Computed values

TPSSh run on Cd2Hg2S2Se3Zn (No. 8), +2% isotropic strain within the (100) plane finished: calculated band gap = 0.80 eV